formula  space group  functional  result
AlLaH6  No. 166  r2SCAN  effective mass of electrons 0.43 m₀
ZrCl3  P63/mcm  HSE06  calculated energy gap 0.0 eV
Ru2SrO6  No. 193  r2SCAN  modulus of elasticity in shear 39.7 GPa; tensile modulus 106 GPa; Poisson's ratio 0.33; volumetric mass density 5.16 g/cc; bulk modulus (K) 96.2 GPa; AU 0.55
PdNiZr4  No. 65  r2SCAN  Pd NQCC (absolute value) 81.7 MHz; position of the highest-frequency peak in the palladium NQR spectrum 24.5 MHz
InPt2Zr2Sb  No. 122  r2SCAN  calculated minimum direct band gap with spin-orbit coupling 0.97 eV
Au4Pd3Sr2  No. 69  r2SCAN  Fermi-level DOS including spin-orbit effects 0.31 per eV per atom
YbB4O7  No. 31  r2SCAN  electron DOS mass mde 0.66 m₀; effective density of states for electrons at room temperature 1.3e+19 per cm³; energy separation to the next conduction band 0.59 eV; energy offset between the first and second valence bands 0.00 eV
ZrCoGe3  Pbcm  r2SCAN  minimum cobalt–germanium bond distance d_min 2.38 Å; shortest Ge–Ge bond length 2.66 Å; minimum zirconium–germanium bond distance d_min 2.78 Å